Simulation summary

Compound; Space group; System; Functional; Result; lab value
ordered In0.75Al0.25P; R3m; -2% biaxial strain in the (0001) plane; PBEsol; "unit-cell edge length a 4.002 Å; cell parameter along the c axis 40.53 Å; calculated density 4.390 g cm⁻³; average nearest-neighbour interatomic distance 2.451 Å; shortest P–neighbor distance in the first coordination shell 2.355 Å; longest P–X distance (X = first-shell neighbor) 2.549 Å"; -
brunogeierite (GeFe2O4); -; -0.75% biaxial strain in the (111) plane; PBEsol; "unit-cell edge length a 8.331 Å; calculated density 5.707 g cm⁻³; average nearest-neighbour interatomic distance 1.873 Å; shortest O–neighbor distance in the first coordination shell 1.785 Å; longest O–X distance (X = first-shell neighbor) 1.786 Å"; "unstrained GeFe2O4 (spinel, Fd-3m): a = 8.411 Å (normal spinel); unstrained GeFe2O4 (brunogeierite, Fd-3m): density 5.51 g/cm³ (calculated from X-ray cell)"
Ni3Ag3Sn2; R3m; at 20 GPa; PBEsol; "unit-cell edge length a 4.252 Å; cell parameter along the c axis 20.99 Å; calculated density 11.18 g cm⁻³; average nearest-neighbour interatomic distance 2.553 Å"; -
Co3Ni2Si10; Immm; +1.5% biaxial strain in the (001) plane; PBEsol; "unit-cell edge length a 3.820 Å; cell parameter along the b axis 5.413 Å; cell parameter along the c axis 18.62 Å; calculated density 4.960 g cm⁻³; average nearest-neighbour interatomic distance 2.303 Å; shortest Co–neighbor distance in the first coordination shell 2.293 Å"; -
Se; Pmma; -1.5% biaxial strain in the (001) plane; r2SCAN+D3(BJ); "unit-cell edge length a 8.159 Å; cell parameter along the b axis 2.660 Å; cell parameter along the c axis 4.290 Å; calculated density 5.635 g cm⁻³; average nearest-neighbour interatomic distance 2.611 Å; shortest Se–neighbor distance in the first coordination shell 2.611 Å"; unstrained Se (phase not stated): density 4.81 g/cm³ (printed as specific gravity)
Ti3MoS8; P-6m2; -; PBE+D3(BJ); "unit-cell edge length a 3.258 Å; cell parameter along the c axis 23.49 Å; calculated density 3.814 g cm⁻³; average nearest-neighbour interatomic distance 2.416 Å; shortest S–neighbor distance in the first coordination shell 2.411 Å; longest S–X distance (X = first-shell neighbor) 2.423 Å"; -
BaPbTi2O6; Amm2; -1.5% biaxial strain in the (001) plane; PBEsol; "unit-cell edge length a 7.732 Å; cell parameter along the b axis 5.550 Å; cell parameter along the c axis 5.750 Å; calculated density 7.217 g cm⁻³; average nearest-neighbour interatomic distance 2.024 Å; shortest Ti–neighbor distance in the first coordination shell 1.854 Å"; -
Mn4Al3C2; P4/mmm; -; PBE; "unit-cell edge length a 8.170 Å; cell parameter along the c axis 2.759 Å"; -
KNCO; R3m; -; PBEsol; "unit-cell edge length a 4.142 Å; cell parameter along the c axis 15.93 Å; calculated density 1.707 g cm⁻³; average nearest-neighbour interatomic distance 1.599 Å"; -
Ga3N2As; P3m1; +1% biaxial strain in the (0001) plane; r2SCAN; "unit-cell edge length a 3.473 Å; cell parameter along the c axis 8.613 Å; calculated density 5.759 g cm⁻³; average nearest-neighbour interatomic distance 2.033 Å; shortest N–neighbor distance in the first coordination shell 1.946 Å; longest N–X distance (X = first-shell neighbor) 2.081 Å"; -
AlTaO4; P-4m2; at 3 GPa; PBEsol; "unit-cell edge length a 3.374 Å; cell parameter along the c axis 5.069 Å; calculated density 7.823 g cm⁻³; average nearest-neighbour interatomic distance 1.906 Å; shortest interatomic distance involving Al 1.905 Å"; AlTaO4 (alumotantite, Pbcn) at ambient pressure: density 7.47 g/cm³
InBAsSb; R3m; -; r2SCAN+rVV10; "unit-cell edge length a 3.303 Å; cell parameter along the c axis 27.28 Å; calculated density 6.229 g cm⁻³; average nearest-neighbour interatomic distance 2.284 Å"; -